Computed values

Crystal, System, Theory, Remark, Result
"N(ads) on bare Cu(110), atomic adsorption", coverage 0.93 per nm², r²SCAN+rVV10, -, E_def(surface) 0.46 eV; interaction energy of the deformed adsorbate and surface -4.53 eV; change in nonlocal dispersion energy on adsorption -0.11 eV; adsorption-induced change in zero-point energy 0.07 eV; harmonic wavenumber of the highest-frequency adsorbate mode 476 cm⁻¹
CF₂ on the fully Ge–Cl terminated Ge(111) surface, "coverage 0.80 per nm², intact", r²SCAN+rVV10, "at best metastable, as a reacted form is lower in r2SCAN+rVV10", E_def(surface) 0.00 eV; adsorbate contribution to the deformation energy 0.00 eV; interaction energy of the deformed adsorbate and surface -0.15 eV; change in nonlocal dispersion energy on adsorption -0.09 eV; adsorption-induced change in zero-point energy 0.02 eV; harmonic wavenumber of the highest-frequency adsorbate mode 1205 cm⁻¹
EtOH adsorbed on amorphous Ta2O5 with 4.7 OH per nm², "coverage 0.79 per nm², intact", r²SCAN+rVV10, "one small patch, and a learned potential made the glass; the surface is metastable, as it has a lower form", E_def(surface) 0.72 eV; adsorbate contribution to the deformation energy 0.05 eV; interaction energy of the deformed adsorbate and surface -1.81 eV; change in nonlocal dispersion energy on adsorption -0.24 eV
CoCp2 adsorbed on bare Pt(111), "coverage 0.94 per nm², intact", r²SCAN+rVV10, "partly dissociated, with a bond stretched by over 18%", E_def(surface) 0.75 eV; adsorbate contribution to the deformation energy 8.67 eV; interaction energy of the deformed adsorbate and surface -12.50 eV; change in nonlocal dispersion energy on adsorption -1.17 eV
WF₆/α-Al₂O₃(11̄02) (clean surface), "coverage 0.82 per nm², intact", r²SCAN+rVV10, "partly dissociated, with a bond stretched by over 18%; a bond of the surface opens", E_def(surface) 2.55 eV; adsorbate contribution to the deformation energy 5.36 eV; interaction energy of the deformed adsorbate and surface -11.30 eV; change in nonlocal dispersion energy on adsorption -0.49 eV
"N₂H₄ over fluorinated c-In₂O₃(111) (bixbyite, 3.4 F_br per nm²)", "coverage 0.56 per nm², intact", r²SCAN+rVV10, -, E_def(surface) 0.31 eV; adsorbate contribution to the deformation energy 0.13 eV; interaction energy of the deformed adsorbate and surface -2.17 eV; change in nonlocal dispersion energy on adsorption -0.25 eV; adsorption-induced change in zero-point energy 0.10 eV; harmonic wavenumber of the highest-frequency adsorbate mode 3523 cm⁻¹
"HBr/fluorinated hexagonal La₂O₃(0001), 15.0 nm⁻² F", "coverage 0.83 per nm², intact", r²SCAN+rVV10, "one of several forms of this termination; the surface is metastable, as it has a lower form; at best metastable, as a reacted form is lower in r2SCAN+rVV10", E_def(surface) 0.04 eV; adsorbate contribution to the deformation energy 0.00 eV; interaction energy of the deformed adsorbate and surface -0.43 eV; change in nonlocal dispersion energy on adsorption -0.12 eV; adsorption-induced change in zero-point energy 0.04 eV; harmonic wavenumber of the highest-frequency adsorbate mode 2453 cm⁻¹
SiF₄ precursor or reactant on an unpassivated monoclinic HfO₂(001) surface, "coverage 0.95 per nm², intact", r²SCAN+rVV10, "the surface is metastable, as it has a lower form; at best metastable, as a reacted form is lower in r2SCAN+rVV10; a bond of the surface opens", E_def(surface) 1.49 eV; adsorbate contribution to the deformation energy 4.16 eV; interaction energy of the deformed adsorbate and surface -8.27 eV; change in nonlocal dispersion energy on adsorption -0.40 eV; adsorption-induced change in zero-point energy 0.04 eV; harmonic wavenumber of the highest-frequency adsorbate mode 1025 cm⁻¹
CO on the fully Si–F terminated Si(111) surface, "coverage 0.87 per nm², intact", r²SCAN+rVV10, an idealized termination, E_def(surface) 0.00 eV; adsorbate contribution to the deformation energy 0.00 eV; interaction energy of the deformed adsorbate and surface -0.09 eV; change in nonlocal dispersion energy on adsorption -0.06 eV; adsorption-induced change in zero-point energy 0.01 eV; harmonic wavenumber of the highest-frequency adsorbate mode 2192 cm⁻¹
Al(C2H5)3 on the clean Al(111) surface, "coverage 0.91 per nm², intact", r²SCAN+rVV10, -, E_def(surface) 0.01 eV; adsorbate contribution to the deformation energy 0.57 eV; interaction energy of the deformed adsorbate and surface -1.42 eV; change in nonlocal dispersion energy on adsorption -0.49 eV
Pd(111) with adsorbed SiH₃(NiPr₂) and no other surface species or termination layer, "coverage 0.95 per nm², intact", r²SCAN+rVV10, "at best metastable, as a reacted form is lower in r2SCAN+rVV10", E_def(surface) 0.00 eV; adsorbate contribution to the deformation energy 0.03 eV; interaction energy of the deformed adsorbate and surface -1.16 eV; change in nonlocal dispersion energy on adsorption -0.66 eV
tBuOH adsorbed on bare monoclinic ZrO2(-111), "coverage 0.75 per nm², intact", r²SCAN+rVV10, "at best metastable, as a reacted form is lower in r2SCAN+rVV10", E_def(surface) 0.45 eV; adsorbate contribution to the deformation energy 0.16 eV; interaction energy of the deformed adsorbate and surface -2.20 eV; change in nonlocal dispersion energy on adsorption -0.40 eV
EtOH adsorbed on bare β-Si3N4(10-10), "coverage 0.76 per nm², intact", r²SCAN+rVV10, a bond of the surface opens, E_def(surface) 0.41 eV; adsorbate contribution to the deformation energy 0.17 eV; interaction energy of the deformed adsorbate and surface -2.67 eV; change in nonlocal dispersion energy on adsorption -0.23 eV
acetylacetone (enol) adsorbed on bare 4H-SiC(11-20), "coverage 0.93 per nm², intact", r²SCAN+rVV10, "at best metastable, as a reacted form is lower in r2SCAN+rVV10", E_def(surface) 1.63 eV; adsorbate contribution to the deformation energy 6.44 eV; interaction energy of the deformed adsorbate and surface -11.87 eV; change in nonlocal dispersion energy on adsorption -0.62 eV
"acetic acid adsorbed on AlN(10-10), with one NH2 on each top Al and one H on each top N", "coverage 1.08 per nm², intact", r²SCAN+rVV10, "at best metastable, as a reacted form is lower in r2SCAN+rVV10", E_def(surface) 0.09 eV; adsorbate contribution to the deformation energy 0.15 eV; interaction energy of the deformed adsorbate and surface -0.93 eV; change in nonlocal dispersion energy on adsorption -0.20 eV
CHF₃ on clean Ta-terminated θ-TaN(0001), "coverage 1.12 per nm², intact", r²SCAN+rVV10, "the surface is metastable, as it has a lower form", E_def(surface) 0.03 eV; adsorbate contribution to the deformation energy 0.05 eV; interaction energy of the deformed adsorbate and surface -0.33 eV; change in nonlocal dispersion energy on adsorption -0.19 eV; adsorption-induced change in zero-point energy 0.01 eV; harmonic wavenumber of the highest-frequency adsorbate mode 3077 cm⁻¹